Relaxed structures from a DFT study of these cases:
- an O vacancy with added 2 H near the interface of monoclinic HfO2(001) on amorphous SiO2
- an O vacancy near the interface of monoclinic HfO2(001) on amorphous SiO2

They can include metastable forms and reference structures, such as a clean host or a free molecule. Learned potentials proposed many of the starting structures, and made any amorphous part.

A periodic cell (H2Hf50O177Si39, charge +2), relaxed in HSE06:
268
Lattice="11.4649 0 0 0.1224 11.5557 0 0 0 26.6217" pbc="T T T"
O 10.521 1.847 0.112
O 0.536 4.091 0.062
O 2.932 8.645 0.113
O 7.982 8.833 0.078
O 3.483 11.343 0.083
O 1.218 6.752 0.247
O 6.228 4.145 0.3
O 2.839 2.321 0.5
O 9.668 5.342 0.491
O 0.644 9.334 0.522
O 7.505 0.295 0.593
Hf 5.749 11.42 0.604
O 5.502 7.031 0.773
Hf 3.593 6.796 0.985
Hf 10.049 9.035 0.959
Hf 0.827 2.261 1.204
Hf 7.818 4.518 1.242
Hf 4.776 3.199 1.335
Hf 9.169 0.81 1.391
Hf 2.463 10.128 1.545
Hf 0.167 5.606 1.572
Hf 6.872 8.028 1.652
O 1.25 0.344 1.779
O 8.378 2.722 1.833
O 3.697 4.913 1.786
O 5.906 9.772 1.877
O 10.688 7.383 2.016
O 5.528 1.494 2.338
O 10.185 10.728 2.412
O 0.965 3.81 2.539
O 7.802 6.211 2.454
O 3.344 8.399 2.589
O 10.879 1.783 2.731
O 8.671 8.709 2.716
O 6.374 4.063 2.826
O 1.744 6.301 2.818
O 3.904 10.999 2.79
O 3.594 2.873 3.211
O 10.355 5.139 3.212
O 8.181 0.585 3.264
O 1.299 9.769 3.271
O 5.951 7.627 3.486
Hf 0.277 0.036 3.632
Hf 7.212 2.332 3.66
Hf 2.7 4.646 3.668
Hf 9.558 7.009 3.693
Hf 4.908 9.395 3.726
Hf 4.039 1.092 4.003
Hf 10.925 3.389 4.13
Hf 6.384 5.736 4.144
Hf 1.834 7.969 4.115
Hf 8.74 10.348 4.081
O 2.005 0.829 4.41
O 8.926 3.036 4.55
O 4.389 5.439 4.482
O 6.733 10.07 4.47
O 11.292 7.588 4.586
O 5.925 1.366 5.034
O 1.366 3.68 5.094
O 8.278 5.979 5.104
O 10.613 10.594 5.057
O 3.713 8.296 5.162
O 11.217 1.512 5.313
O 4.455 10.764 5.347
O 6.677 3.832 5.384
O 2.136 6.128 5.412
O 9.03 8.442 5.381
O 3.672 2.108 5.899
O 10.569 4.476 5.922
O 1.443 9.033 5.918
O 8.357 11.413 5.905
O 6.032 6.67 6.037
Hf 1.669 1.796 6.237
Hf 8.565 4.119 6.316
Hf 4.009 6.436 6.339
Hf 10.937 8.696 6.323
Hf 6.368 11.04 6.261
Hf 9.984 0.486 6.694
Hf 5.395 2.814 6.69
Hf 0.837 5.136 6.741
Hf 3.191 9.712 6.721
Hf 7.769 7.421 6.754
O 2.231 11.504 7.038
O 4.443 4.602 7.126
O 6.833 9.221 7.119
O 9.159 2.361 7.259
O 11.428 6.945 7.274
O 10.964 10.358 7.646
O 6.327 1.137 7.674
O 1.718 3.445 7.7
O 8.648 5.747 7.732
O 4.09 8.032 7.77
O 0.187 1.368 7.881
O 4.889 10.603 7.921
O 7.116 3.689 7.968
O 2.523 6.009 8.032
O 9.448 8.263 8.076
O 8.896 0.139 8.52
O 2.087 9.348 8.519
O 4.373 2.508 8.552
O 11.186 4.772 8.585
O 6.735 7.125 8.652
Hf 1.175 11.167 8.825
Hf 7.998 1.929 8.91
Hf 3.423 4.301 8.918
Hf 5.773 8.902 8.907
Hf 10.343 6.609 9.05
Hf 4.825 0.668 9.264
Hf 0.241 2.956 9.284
Hf 7.205 5.29 9.331
Hf 2.578 7.612 9.424
Hf 9.458 9.905 9.382
O 2.847 0.275 9.666
O 5.205 5.026 9.801
O 7.477 9.581 9.796
O 0.605 7.201 10.026
O 9.732 2.219 10.211
O 2.083 3.237 10.24
O 11.312 10.267 10.229
O 6.694 0.939 10.278
O 0.628 1.093 10.327
O 9.055 5.461 10.293
O 4.475 7.882 10.396
O 7.44 3.432 10.493
O 5.226 10.317 10.517
O 2.941 5.661 10.592
O 9.806 8.04 10.867
O 4.445 1.654 11.087
O 11.313 3.986 11.161
O 2.166 8.959 11.151
O 9.027 11.039 11.158
Hf 2.439 1.416 11.363
Hf 9.282 3.865 11.518
Hf 4.875 6.024 11.546
O 6.858 6.302 11.515
Hf 10.609 0.429 11.601
Hf 7.114 10.571 11.62
Hf 6.258 2.31 11.812
Hf 0.245 8.347 11.764
Hf 3.931 9.521 11.851
Hf 1.602 4.685 11.954
H 2.894 11.154 12.148
O 5.256 4.065 12.428
O 1.606 6.85 12.53
Hf 8.454 7.223 12.521
O 7.529 8.938 12.541
O 0.841 1.263 12.687
O 2.731 3.089 12.707
O 11.232 10.324 12.694
O 7.171 0.7 12.932
O 7.946 2.995 12.953
O 9.428 5.149 13.044
O 4.076 7.779 12.969
O 5.214 10.745 13.058
O 3.479 5.383 13.213
O 9.764 1.234 13.283
O 10.606 7.243 13.296
O 4.968 1.953 13.546
Si 4.106 3.501 13.49
H 0.847 1.415 13.634
O 0.522 4.84 13.59
Si 2.861 6.853 13.56
Si 8.289 1.609 13.761
Si 10.681 5.691 13.958
Si 4.858 0.391 14.139
O 1.236 9.072 14.068
Si 0.17 10.328 14.246
O 8.068 6.973 14.453
O 3.309 0.294 14.572
O 3.904 3.678 15.046
O 2.523 7.15 15.111
O 10.326 9.983 15.084
O 0.991 11.452 15.078
O 7.936 1.69 15.335
O 5.752 0.332 15.465
O 10.531 5.428 15.544
Si 1.783 8.521 15.533
Si 2.488 11.278 15.738
Si 8.071 7.153 16.048
O 2.771 9.697 16.011
Si 6.639 1.408 16.309
O 0.466 8.445 16.433
O 6.623 7.635 16.524
O 9.182 8.235 16.531
Si 10.452 9.172 16.489
O 5.802 2.773 16.59
Si 4.423 3.639 16.568
O 8.49 5.85 16.94
O 4.572 5.187 16.962
O 2.577 0.492 17.091
Si 10.045 5.43 17.108
O 3.251 2.99 17.46
O 4.323 7.769 17.606
O 7.029 0.733 17.71
O 10.476 10.211 17.688
O 11.048 6.481 17.84
Si 5.864 8.293 17.777
O 6.191 9.868 17.765
O 2.264 6.118 17.969
Si 3.873 6.241 17.979
O 10.133 4.139 18.111
Si 2.731 1.656 18.198
Si 6.935 10.989 18.678
O 1.277 1.824 18.84
Si 0.885 6.324 18.802
O 6.36 7.759 19.225
Si 10.01 10.538 19.2
O 8.396 10.579 19.242
O 3.847 1.249 19.259
O 4.517 5.88 19.412
O 10.59 0.371 19.583
Si 10.628 4.201 19.695
O 0.555 5.042 19.726
O 1.07 7.658 19.659
O 5.95 11.245 19.926
Si 0.249 1.432 20.032
Si 5.843 6.508 20.099
O 7.059 5.466 20.217
O 10.595 9.387 20.171
O 10.893 2.768 20.355
Si 4.695 0.682 20.504
O 1.722 10.034 20.485
O 9.538 4.908 20.647
Si 0.601 8.856 20.602
O 5.528 1.873 21.188
O 1.117 0.899 21.295
Si 8.109 5.007 21.36
O 3.739 11.505 21.484
O 5.36 6.92 21.588
Si 2.159 11.144 21.6
O 7.58 3.559 21.924
O 5.092 4.28 22.002
O 0.538 8.378 22.142
Si 6.07 3.006 22.185
O 8.174 6.145 22.538
Si 4.971 5.763 22.645
O 1.765 10.514 23.054
O 3.496 5.897 23.217
Si 0.781 9.267 23.463
O 5.96 2.349 23.677
O 5.989 5.856 23.896
Si 7.407 6.596 23.906
O 10.833 9.787 24.017
O 7.173 8.166 24.195
O 10.177 0.687 24.33
O 11.184 3.005 24.43
O 1.77 4.53 24.402
O 8.33 10.411 24.485
O 3.51 1.421 24.558
Si 3.24 5.121 24.615
O 1.391 8.351 24.634
O 10.822 5.558 24.75
Si 4.822 2.382 24.805
Si 9.85 10.762 24.811
O 4.232 3.869 24.911
Si 0.355 4.347 25.065
Si 11.103 1.625 25.208
O 8.242 6.033 25.179
Si 7.324 9.393 25.249
O 1.149 1.127 25.698
Si 9.742 6.242 25.729
O 5.996 10.181 25.686
O 3.45 6.118 25.809
Si 2.79 1.112 25.97
O 10.194 7.743 26.015
Si 1.431 8.22 26.225
O 5.267 1.813 26.283
O 10.002 10.781 26.434

A periodic cell (H2Hf50O177Si39, charge +2), relaxed in HSE06:
268
Lattice="11.4649 0 0 0.1224 11.5557 0 0 0 26.6217" pbc="T T T"
O 10.505 1.839 0.116
O 0.53 4.085 0.061
O 2.902 8.645 0.1
O 7.96 8.838 0.097
O 3.461 11.333 0.095
O 1.203 6.742 0.239
O 6.181 4.147 0.314
O 2.805 2.307 0.518
O 9.648 5.317 0.517
O 0.614 9.317 0.515
O 7.474 0.278 0.616
Hf 5.714 11.409 0.633
O 5.485 7.019 0.763
Hf 3.574 6.789 0.946
Hf 10.022 9.024 0.962
Hf 0.802 2.246 1.213
Hf 7.781 4.503 1.245
Hf 9.144 0.798 1.397
Hf 4.739 3.196 1.366
Hf 2.426 10.111 1.542
Hf 0.141 5.594 1.575
Hf 6.846 8.013 1.661
O 1.214 0.327 1.787
O 8.337 2.704 1.833
O 3.643 4.913 1.777
O 5.869 9.749 1.886
O 10.654 7.367 2.02
O 5.492 1.476 2.368
O 10.15 10.71 2.414
O 0.928 3.792 2.547
O 7.769 6.188 2.466
O 3.306 8.374 2.579
O 10.848 1.763 2.749
O 8.638 8.688 2.724
O 6.332 4.045 2.833
O 1.688 6.282 2.836
O 3.867 10.979 2.795
O 3.556 2.862 3.227
O 10.332 5.123 3.229
O 8.156 0.569 3.28
O 1.263 9.748 3.272
O 5.912 7.601 3.49
Hf 0.241 0.012 3.642
Hf 7.17 2.307 3.667
Hf 2.65 4.632 3.677
Hf 9.519 6.983 3.697
Hf 4.862 9.366 3.728
Hf 3.997 1.071 4.013
Hf 10.885 3.369 4.144
Hf 1.791 7.947 4.113
Hf 8.7 10.323 4.083
Hf 6.342 5.713 4.155
O 1.962 0.806 4.426
O 8.884 3.033 4.541
O 4.346 5.415 4.487
O 6.688 10.045 4.469
O 11.25 7.566 4.588
O 5.885 1.336 5.045
O 1.326 3.655 5.108
O 8.236 5.95 5.121
O 10.569 10.57 5.058
O 3.666 8.266 5.164
O 11.18 1.487 5.353
O 6.63 3.801 5.392
O 2.09 6.098 5.423
O 8.982 8.408 5.388
O 4.407 10.734 5.353
O 3.626 2.072 5.91
O 1.393 9.004 5.918
O 8.313 11.357 5.92
O 10.525 4.431 5.954
O 5.985 6.634 6.051
Hf 1.628 1.766 6.263
Hf 8.515 4.086 6.326
Hf 3.961 6.397 6.346
Hf 10.889 8.652 6.326
Hf 6.321 10.996 6.265
Hf 9.934 0.446 6.701
Hf 5.351 2.778 6.696
Hf 3.137 9.681 6.721
Hf 0.797 5.1 6.761
Hf 7.726 7.38 6.769
O 4.39 4.56 7.134
O 6.77 9.173 7.126
O 2.17 11.471 7.059
O 9.064 2.296 7.207
O 11.363 6.899 7.277
O 10.909 10.314 7.647
O 6.259 1.087 7.672
O 1.671 3.401 7.719
O 8.602 5.702 7.766
O 4.03 7.997 7.777
O 4.824 10.557 7.929
O 0.139 1.314 7.971
O 7.062 3.655 7.987
O 2.476 5.967 8.038
O 9.385 8.22 8.069
O 8.84 0.1 8.53
O 2.023 9.318 8.51
O 4.318 2.458 8.554
O 11.17 4.74 8.632
O 6.688 7.08 8.679
Hf 7.952 1.903 8.9
Hf 3.366 4.249 8.925
Hf 5.706 8.848 8.917
Hf 1.114 11.118 8.85
Hf 10.278 6.559 9.068
Hf 4.777 0.617 9.247
Hf 0.174 2.925 9.34
Hf 7.152 5.247 9.382
Hf 2.521 7.577 9.423
Hf 9.384 9.856 9.352
O 2.763 0.262 9.682
O 5.142 4.961 9.821
O 7.405 9.567 9.786
O 9.686 2.317 10.03
O 0.556 7.175 9.998
O 11.235 10.216 10.203
O 6.622 0.885 10.273
O 2.059 3.173 10.285
O 9.012 5.397 10.354
O 4.417 7.82 10.413
O 0.55 1.058 10.549
O 7.384 3.354 10.517
O 5.142 10.262 10.525
O 2.869 5.62 10.596
O 9.746 7.987 10.825
O 4.365 1.613 11.069
O 2.126 8.951 11.121
O 11.286 3.888 11.24
O 8.98 10.971 11.177
Hf 2.425 1.335 11.39
O 6.773 6.202 11.514
Hf 9.237 3.74 11.574
Hf 4.78 5.953 11.576
Hf 7.045 10.513 11.628
Hf 10.557 0.223 11.686
Hf 0.176 8.321 11.745
Hf 6.186 2.265 11.797
Hf 3.871 9.443 11.881
Hf 1.565 4.651 11.98
H 2.927 11.141 12.199
O 5.067 3.948 12.416
O 1.534 6.882 12.52
Hf 8.408 7.124 12.465
O 7.493 8.853 12.479
O 11.345 10.198 12.682
O 2.57 2.937 12.807
O 7.208 0.714 12.895
O 9.699 1.622 12.965
O 7.709 3.103 13.02
O 9.427 5.083 13.046
O 4.04 7.702 12.973
O 5.28 10.666 13.039
O 0.768 0.697 13.248
O 3.339 5.348 13.22
O 10.561 7.222 13.27
O 4.87 1.799 13.545
Si 4.013 3.303 13.515
O 0.512 4.85 13.618
Si 2.771 6.839 13.57
Si 8.249 1.723 13.702
H 0.787 1.453 13.851
Si 10.65 5.683 13.961
O 1.639 9.471 14.077
Si 4.935 0.247 14.188
Si 0.565 10.78 14.2
O 8.031 6.894 14.391
O 3.607 11.545 14.783
O 10.564 10.567 14.917
O 3.871 3.588 15.051
O 2.401 7.22 15.085
O 8.076 1.691 15.303
O 5.968 0.268 15.404
O 10.49 5.427 15.542
Si 1.794 8.663 15.517
O 1.246 11.499 15.576
Si 8.138 7.395 15.915
O 9.116 8.682 15.959
O 0.319 8.607 16.131
Si 2.734 11.161 16.091
Si 10.437 9.544 16.171
Si 6.768 1.382 16.274
O 6.676 7.775 16.437
O 2.811 9.559 16.386
O 5.885 2.731 16.489
Si 4.507 3.602 16.534
O 4.69 5.163 16.854
O 8.705 6.344 17.026
Si 10.151 5.639 17.124
O 3.146 0.385 17.366
O 3.38 2.986 17.496
O 10.379 10.337 17.548
O 4.456 7.715 17.65
O 7.124 0.739 17.696
O 11.326 6.571 17.734
Si 5.972 8.293 17.785
O 6.25 9.875 17.829
O 2.446 6.037 18.017
Si 4.046 6.173 17.956
O 10.093 4.377 18.165
Si 2.941 1.674 18.322
O 1.397 1.712 18.748
Si 6.994 11.019 18.7
Si 1.064 6.344 18.795
Si 10.06 10.553 19.11
O 6.533 7.687 19.186
O 4.759 5.73 19.333
O 8.448 10.611 19.29
O 10.676 0.352 19.553
O 3.941 1.571 19.557
Si 10.695 4.274 19.705
O 0.626 5.099 19.722
O 1.269 7.67 19.665
O 5.958 11.312 19.895
Si 0.341 1.424 19.951
O 10.709 9.348 19.972
Si 6.013 6.438 20.067
O 10.993 2.781 20.191
O 7.242 5.428 20.275
Si 0.69 8.877 20.538
O 1.793 10.074 20.476
Si 4.791 0.732 20.636
O 9.694 4.885 20.813
O 1.19 0.942 21.255
O 5.751 1.751 21.418
Si 8.241 5.004 21.474
O 5.428 6.851 21.525
O 3.8 11.504 21.54
Si 2.205 11.177 21.605
O 5.184 4.215 22.003
O 7.701 3.575 22.075
O 0.529 8.439 22.088
Si 6.2 2.995 22.317
Si 5.013 5.715 22.595
O 8.243 6.171 22.623
O 1.752 10.547 23.047
O 3.525 5.837 23.142
Si 0.764 9.294 23.434
O 6.039 2.428 23.839
O 5.993 5.842 23.876
Si 7.398 6.598 23.951
O 10.811 9.798 23.997
O 7.144 8.164 24.229
O 10.152 0.692 24.338
O 11.21 2.992 24.427
O 1.734 4.611 24.385
O 8.306 10.409 24.495
O 3.528 1.426 24.583
Si 3.228 5.146 24.578
O 1.355 8.363 24.612
O 10.758 5.524 24.761
Si 9.829 10.762 24.809
Si 4.819 2.411 24.87
O 4.176 3.878 24.946
Si 0.34 4.35 25.067
Si 11.096 1.617 25.212
O 8.183 6.029 25.256
Si 7.3 9.4 25.27
O 1.138 1.105 25.698
O 3.45 6.182 25.74
O 5.971 10.186 25.704
Si 9.705 6.221 25.757
Si 2.777 1.104 25.979
O 10.166 7.722 26.024
Si 1.403 8.212 26.205
O 5.23 1.818 26.349
O 9.982 10.772 26.434

A periodic cell (H2Hf50O177Si39, charge +1, net moment 1 μB), relaxed in HSE06:
268
Lattice="11.4649 0 0 0.1224 11.5557 0 0 0 26.6217" pbc="T T T"
O 0.525 4.08 0.049
O 10.491 1.829 0.102
O 2.875 8.642 0.085
O 7.937 8.839 0.103
O 3.446 11.323 0.094
O 1.18 6.736 0.213
O 6.141 4.149 0.312
O 2.779 2.296 0.515
O 9.632 5.293 0.528
O 0.587 9.306 0.504
O 7.45 0.257 0.62
Hf 5.683 11.403 0.661
O 5.454 7.013 0.752
Hf 3.545 6.781 0.931
Hf 9.995 9.015 0.962
Hf 0.779 2.232 1.213
Hf 7.746 4.488 1.241
Hf 9.118 0.791 1.398
Hf 4.711 3.191 1.386
Hf 2.397 10.097 1.543
Hf 0.122 5.586 1.576
Hf 6.815 7.996 1.666
O 1.188 0.315 1.782
O 8.298 2.686 1.815
O 3.605 4.906 1.764
O 5.838 9.73 1.883
O 10.624 7.354 2.007
O 5.461 1.453 2.369
O 10.119 10.693 2.398
O 0.899 3.775 2.541
O 7.737 6.168 2.461
O 3.273 8.354 2.565
O 10.814 1.746 2.736
O 8.608 8.668 2.716
O 6.295 4.022 2.827
O 1.658 6.267 2.831
O 3.841 10.96 2.789
O 3.526 2.848 3.23
O 10.317 5.114 3.229
O 8.136 0.557 3.283
O 1.235 9.733 3.265
O 5.878 7.578 3.486
Hf 0.326 11.551 3.643
Hf 7.131 2.287 3.676
Hf 2.609 4.616 3.688
Hf 9.486 6.965 3.697
Hf 4.824 9.344 3.735
Hf 3.958 1.05 4.025
Hf 10.847 3.35 4.146
Hf 1.757 7.931 4.12
Hf 8.656 10.3 4.086
Hf 6.304 5.689 4.163
O 1.926 0.779 4.423
O 8.843 3.039 4.507
O 4.31 5.385 4.486
O 6.643 10.031 4.453
O 11.216 7.554 4.57
O 5.848 1.309 5.04
O 10.531 10.549 5.045
O 1.293 3.631 5.106
O 8.202 5.926 5.115
O 3.631 8.242 5.16
O 11.14 1.463 5.333
O 4.364 10.712 5.348
O 6.587 3.769 5.388
O 2.056 6.071 5.421
O 8.942 8.378 5.371
O 3.585 2.042 5.912
O 1.353 8.978 5.917
O 8.269 11.297 5.922
O 10.487 4.38 5.96
O 5.946 6.588 6.05
Hf 1.582 1.736 6.275
Hf 8.469 4.052 6.331
Hf 10.844 8.619 6.329
Hf 6.271 10.966 6.277
Hf 3.922 6.353 6.363
Hf 9.891 0.418 6.697
Hf 5.307 2.745 6.715
Hf 3.095 9.651 6.735
Hf 0.758 5.064 6.777
Hf 7.694 7.34 6.773
O 8.955 2.233 7.132
O 6.705 9.119 7.094
O 2.14 11.447 7.066
O 4.345 4.522 7.152
O 11.308 6.857 7.242
O 10.866 10.278 7.644
O 6.193 1.047 7.664
O 1.64 3.359 7.725
O 8.562 5.654 7.767
O 3.989 7.955 7.769
O 0.094 1.288 7.938
O 4.776 10.517 7.926
O 7.008 3.623 7.988
O 2.438 5.924 8.046
O 9.342 8.187 8.033
O 8.817 0.081 8.519
O 1.99 9.284 8.512
O 4.267 2.416 8.574
O 11.151 4.712 8.627
O 6.65 7.028 8.677
Hf 7.892 1.867 8.888
Hf 5.67 8.802 8.902
Hf 1.069 11.102 8.866
Hf 3.307 4.197 8.959
Hf 10.22 6.509 9.06
Hf 4.685 0.572 9.287
Hf 9.366 9.828 9.338
Hf 0.129 2.884 9.358
Hf 7.096 5.196 9.416
Hf 2.465 7.541 9.428
O 2.695 0.187 9.724
O 7.381 9.539 9.716
O 5.084 4.893 9.848
O 9.617 2.445 9.861
O 0.521 7.12 9.932
O 11.241 10.11 10.199
O 6.565 0.833 10.258
O 2.018 3.107 10.324
O 8.952 5.362 10.382
O 4.389 7.757 10.408
O 0.424 0.986 10.516
O 7.314 3.285 10.527
O 5.127 10.204 10.493
O 2.818 5.568 10.63
O 9.671 7.903 10.746
O 4.297 1.516 11.134
O 2.112 8.904 11.148
O 8.955 10.928 11.133
O 11.25 3.851 11.254
Hf 2.279 1.281 11.48
O 6.706 6.111 11.519
Hf 9.204 3.633 11.572
Hf 4.715 5.866 11.621
Hf 7.044 10.456 11.579
Hf 0.089 8.239 11.722
Hf 6.129 2.181 11.802
Hf 3.892 9.334 11.838
Hf 10.74 11.508 11.809
Hf 1.535 4.593 12.042
Hf 8.386 7.042 12.394
O 7.434 8.753 12.376
O 5.01 3.858 12.466
H 3.075 11.222 12.48
O 1.482 6.877 12.559
O 11.012 9.827 12.716
O 9.658 1.598 12.81
O 2.55 2.922 12.846
O 7.199 0.636 12.889
H 3.024 0.38 13.046
O 7.64 3.031 13.017
O 4.038 7.669 12.989
O 5.311 10.587 13.014
O 0.788 0.572 13.059
O 9.33 4.955 13.073
O 10.48 7.073 13.176
O 3.287 5.371 13.274
O 4.868 1.672 13.642
Si 8.264 1.668 13.644
Si 4 3.139 13.554
Si 2.726 6.863 13.586
O 0.455 4.796 13.652
Si 10.56 5.585 13.943
Si 5.071 0.101 14.239
O 1.681 9.838 14.211
O 8.086 6.951 14.368
Si 0.851 11.272 14.433
O 10.809 11.03 15.009
O 3.881 3.538 15.067
O 2.339 7.418 15.05
O 3.924 11.156 15.056
O 8.207 1.67 15.263
O 6.186 0.203 15.379
O 10.383 5.37 15.536
Si 1.666 8.822 15.505
O 9.001 9.118 15.546
O 1.506 0.417 15.686
Si 8.249 7.681 15.782
O 0.119 8.687 15.913
Si 10.385 9.793 15.99
Si 6.904 1.372 16.234
Si 2.908 11.172 16.297
O 5.991 2.713 16.405
O 6.793 7.886 16.419
Si 4.617 3.587 16.495
O 2.504 9.628 16.637
O 4.809 5.159 16.779
O 9.055 6.91 16.982
Si 10.264 5.846 17.078
O 3.549 2.988 17.531
O 0.175 6.557 17.541
O 10.28 10.356 17.479
O 3.406 0.355 17.566
O 4.591 7.708 17.643
O 7.211 0.78 17.697
Si 6.095 8.323 17.792
Si 4.219 6.15 17.927
O 6.317 9.91 17.883
O 2.638 5.994 18.103
O 10.024 4.689 18.223
Si 3.088 1.717 18.395
O 1.515 1.736 18.712
Si 7.046 11.084 18.721
Si 1.219 6.369 18.756
Si 10.091 10.599 19.055
O 6.663 7.696 19.185
O 4.984 5.668 19.259
O 8.493 10.688 19.345
O 10.757 0.39 19.44
O 1.348 7.724 19.606
O 3.999 1.732 19.705
Si 10.722 4.39 19.692
O 0.665 5.19 19.71
Si 0.397 1.481 19.861
O 10.775 9.392 19.89
O 5.975 11.395 19.883
O 11.03 2.845 20.002
Si 6.151 6.437 20.059
O 7.389 5.456 20.325
O 1.838 10.127 20.449
Si 0.747 8.92 20.481
Si 4.838 0.787 20.7
O 9.803 4.876 20.932
O 1.197 1 21.205
O 5.849 1.714 21.532
O 5.47 6.828 21.484
Si 8.335 5.016 21.557
Si 2.21 11.235 21.585
O 3.814 11.545 21.557
O 5.237 4.198 21.985
O 0.557 8.48 22.033
O 7.76 3.596 22.151
Si 6.26 3.006 22.381
Si 5.035 5.701 22.561
O 8.296 6.189 22.696
O 1.722 10.6 23.017
O 3.54 5.817 23.095
Si 0.751 9.325 23.396
O 6.064 2.486 23.912
O 5.995 5.837 23.855
O 10.781 9.803 23.944
Si 7.389 6.603 23.988
O 10.138 0.689 24.327
O 7.116 8.165 24.25
O 11.234 2.976 24.414
O 1.699 4.676 24.356
Si 3.211 5.167 24.548
O 8.284 10.405 24.488
O 3.531 1.426 24.588
O 1.334 8.398 24.587
O 10.7 5.489 24.759
Si 9.812 10.755 24.791
Si 4.805 2.43 24.898
O 4.128 3.883 24.933
Si 0.326 4.35 25.059
Si 11.092 1.605 25.204
O 8.136 6.024 25.311
Si 7.277 9.41 25.284
O 1.129 1.078 25.683
O 3.441 6.212 25.7
O 5.947 10.196 25.708
Si 9.677 6.202 25.775
Si 2.765 1.095 25.978
O 10.139 7.707 26.013
Si 1.378 8.213 26.184
O 5.202 1.824 26.371
O 9.97 10.756 26.412
